{"formula": "ordered Cd0.5Hg0.5S", "sg": "Pna21", "case": "(100) surface plane, 10.8 Å thick film", "xc": "PET-MAD-S 1.6 (machine-learned potential)", "specific surface energy [J/m²]": 0.31}
{"formula": "Sn2Si5C", "sg": "Cm", "case": "(010) surface plane, 5.8 Å thick film", "xc": "PET-OMAD-S (machine-learned potential)", "specific surface energy [J/m²]": 1.08}
{"formula": "Mn3ReO6", "sg": "P21/c", "case": "(010) surface plane, 7.8 Å thick film", "xc": "DFT (PBEsol)", "remark": "not the ground state; doubtful", "specific surface energy [J/m²]": 1.06}
{"formula": "LaPt3Sb", "sg": "I4mm", "case": "(100) surface plane, 6.2 Å thick film", "xc": "DFT (r2SCAN)", "specific surface energy [J/m²]": 1.06}
{"formula": "Sc4SiTe3", "sg": "I4/mmm", "case": "(100) surface plane, 11.4 Å thick film", "xc": "hybrid DFT (HSE06)", "remark": "doubtful: it includes the strain energy of another functional's geometry", "specific surface energy [J/m²]": 0.42}
{"formula": "Sc2Hf3N4", "sg": "P-3m1", "case": "(10-11) surface plane, 5.4 Å thick film", "xc": "DFT (r2SCAN)", "specific surface energy [J/m²]": 2.34}
{"formula": "LaY2RhPd2Sn3", "sg": "Amm2", "case": "(010) surface plane, 6.5 Å thick film", "xc": "hybrid DFT (HSE06)", "remark": "doubtful: it includes the strain energy of another functional's geometry", "specific surface energy [J/m²]": 1.29}
{"formula": "K2HSBr", "sg": "P21/m", "case": "(010) surface plane, 12.0 Å thick film", "xc": "mBEEF", "remark": "doubtful: it includes the strain energy of another functional's geometry", "specific surface energy [J/m²]": 0.26}
{"formula": "HfAgZn", "sg": "P4/nmm", "case": "(001) surface plane, 10.7 Å thick film", "xc": "DFT (r2SCAN)", "specific surface energy [J/m²]": 2.55}
{"formula": "TiIr3", "sg": "P63/mmc", "case": "(10-10) surface plane, 9.5 Å thick film", "xc": "r2SCAN+SOC", "specific surface energy [J/m²]": 2.74}
{"formula": "Au", "sg": "R-3m", "case": "(0001) surface, 14.3 Å film", "xc": "optPBE-vdW", "specific surface energy [J/m²]": 0.88, "experiment": "Au (Fm-3m): mean surface energy 1.4 J/m² (solid-vapor)"}
{"formula": "HfTiV2O8", "sg": "Cmmm", "case": "(100) surface, 9.7 Å film", "xc": "DFT (r2SCAN)", "specific surface energy [J/m²]": 0.90}
{"formula": "BaB6", "sg": "Pm-3m", "case": "(311) surface plane, 5.1 Å thick film", "xc": "DFT (r2SCAN)", "specific surface energy [J/m²]": 2.15}
{"formula": "TaWGe2Si2", "sg": "P4/mmm", "case": "(110) surface plane, 11.6 Å thick film", "xc": "DFT (r2SCAN)", "specific surface energy [J/m²]": 2.06}
{"formula": "Fe3Co2Ni2", "sg": "R3m", "case": "(11-20) surface, 3.7 Å film", "xc": "DFT (PBEsol)", "specific surface energy [J/m²]": 2.69}
{"formula": "TaPt2Si3", "sg": "Pmc21", "case": "(110) surface plane, 10.0 Å thick film", "xc": "MACE-MPA-0 (machine-learned potential)", "specific surface energy [J/m²]": 1.69}
{"formula": "Ni2As", "sg": "Fm-3m", "case": "(111) surface, 12.5 Å film", "xc": "MACE-MPA-0 (machine-learned potential)", "specific surface energy [J/m²]": 0.90}
{"formula": "Pb4SnS2Se3", "sg": "Cm", "case": "(010) surface plane, 8.5 Å thick film", "xc": "hybrid DFT (HSE06)", "specific surface energy [J/m²]": 0.19}
{"formula": "Sc2SiSe", "sg": "Cmcm", "case": "(001) surface plane, 7.4 Å thick film", "xc": "mBEEF", "remark": "doubtful: it includes the strain energy of another functional's geometry", "specific surface energy [J/m²]": 1.16}
{"formula": "Ti3B4", "sg": "Immm", "case": "(100) surface plane, 4.5 Å thick film", "xc": "PET-OMat-S (machine-learned potential)", "specific surface energy [J/m²]": 3.38}
{"formula": "MgY2Ag", "sg": "P4/mmm", "case": "(110) surface plane, 7.8 Å thick film", "xc": "PET-OMat-S (machine-learned potential)", "specific surface energy [J/m²]": 0.88}
{"formula": "PtGaSi", "sg": "P4/nmm", "case": "(101) surface plane, 10.1 Å thick film", "xc": "DFT (PBEsol)", "specific surface energy [J/m²]": 1.06}
{"formula": "NaTl2AlF6", "sg": "Fm-3m", "case": "(110) surface plane, 11.7 Å thick film", "xc": "hybrid DFT (HSE06)", "specific surface energy [J/m²]": 0.29}
{"formula": "Pb3TeO4I2", "sg": "Amm2", "case": "(010) surface plane, 8.6 Å thick film", "xc": "DFT (PBEsol)", "specific surface energy [J/m²]": 0.54}
{"formula": "Y3AlSe2", "sg": "Immm", "case": "(001) surface, 19.0 Å film", "xc": "DFT (PBEsol)", "specific surface energy [J/m²]": 1.13}
{"formula": "TiRhCuSn", "sg": "F-43m", "case": "(110) surface plane, 4.4 Å thick film", "xc": "DFT (r2SCAN)", "specific surface energy [J/m²]": 1.46}
{"formula": "Co3Zn", "sg": "P4/mmm", "case": "(110) surface plane, 8.9 Å thick film", "xc": "LDA (VWN)", "remark": "doubtful: it includes the strain energy of another functional's geometry", "specific surface energy [J/m²]": 2.65}
{"formula": "NiAgCu5", "sg": "I4mm", "case": "(100) surface plane, 6.6 Å thick film", "xc": "DFT (PBEsol)", "specific surface energy [J/m²]": 1.85}
{"formula": "Nb3Al8", "sg": "C2/m", "case": "(100) surface plane, 4.6 Å thick film", "xc": "DFT (r2SCAN)", "specific surface energy [J/m²]": 1.95}
{"formula": "ordered Mg0.4Cd0.4Hg0.2Te", "sg": "Imm2", "case": "(100) surface plane, 6.9 Å thick film", "xc": "hybrid DFT (HSE06)", "specific surface energy [J/m²]": 0.28}
{"formula": "BaAgSbSe3", "sg": "P21/m", "case": "(001) surface plane, 9.0 Å thick film", "xc": "optPBE-vdW", "remark": "doubtful: it includes the strain energy of another functional's geometry", "specific surface energy [J/m²]": 0.39}
{"formula": "HfTiAg2", "sg": "P4mm", "case": "(110) surface, 7.1 Å film", "xc": "r2SCAN+SOC", "remark": "doubtful: it includes the strain energy of another functional's geometry", "specific surface energy [J/m²]": 1.76}